An O atom (bonded to 1 Si at 1.64 Å, 1 Zr at 2.18 Å and 1 Hf at 2.35 Å; 3.9 Å from the defect's centre; 0.3 Å into the orthorhombic Hf0.5Zr0.5O2 from the interface) at an O vacancy with added 2 H (charge -2; 0.1 Å into the amorphous SiO2 from the interface) in a stack of layer of (100)-oriented o-Hf0.5Zr0.5O2 with an amorphous SiO2 underlayer was studied in HSE06 ΔSCF (remark: atoms' shifts narrowly missed their lab check; one small model of the interface; the alloy is an ordered stand-in), where its core-level O 1s binding-energy shift (relative to the mean line inside the orthorhombic Hf0.5Zr0.5O2 without the defect) equals -0.07 eV.
An O atom (bonded to 1 In, 1 Ga and 1 Zn; 3.84 Å from the defect) at interstitial H (charge +1; as a hydroxyl; nearest metals Ga at 2.4 Å, Ga at 2.5 Å, In at 2.6 Å, Ga at 2.7 Å and In at 3.0 Å) in amorphous 1:2:1 indium-gallium-zinc oxide was studied in HSE06 on r²SCAN geometries (remark: such values missed their lab check; a learned potential made the glass), where its quadrupole coupling C_Q of ¹⁷O equals 3.15 MHz.
C_O-F complex near the a-SiO2/a-InGaZnO4 interface (1.7 Å into the a-InGaZnO4 from interface 1) was studied in HISS (remark: one site in one model; includes a wider rearrangement of the stack; an unsure charge correction; its depth differs with its charge; not checked against measurements), where its binding energy (positive if bound) relative to a free F atom (Fermi level at the VBM of amorphous InGaZnO4) equals 0.63 eV and its binding energy (positive if bound) relative to a free F atom (Fermi level at mid-gap of amorphous InGaZnO4) equals 2.41 eV.
Within RPBE on r²SCAN+rVV10 geometries, one Y atom on a free-standing trigonal-prismatic (1H) MoSe2 monolayer with two adjacent Se top-bottom pairs missing (remark: not checked against measurements; a trap on the path costs more to leave; the highest hop lies on one face, not in the crossing; leaving the opening costs more) is found to have a barrier to pass through the sheet from where it lands of 0.64 eV.